First-principles data

formula; symmetry; case; theory; remark; result
α-cristobalite SiO2(101) with 4.9 single silanols per nm²; -; "band of the N-N stretch of NH2 bonded to Hf and N (mixed with the wag of NH2 bonded to Hf and N; one mode per cell) at the reacting site after the step O-HfCl3* + N2H4 → O-HfCl2(NHNH2)* + HCl (earlier: HfCl4 binds at O-H and loses Cl as HCl), 1.6 nm² cell"; PBEsol; "such values missed their lab check in r2SCAN+rVV10; the product may have lower forms"; harmonic vibrational frequency 894 cm-1
diamond cubic Si; Fd-3m; Au on Si's site next to C on Si's site, charge 0, Cs but nearly C3v symmetry, local vibrational mode: the highest of 2; PBEsol at r2SCAN's lattice; -; harmonic wavenumber for a supercell of 64 lattice sites with single-k-point sampling 682 cm-1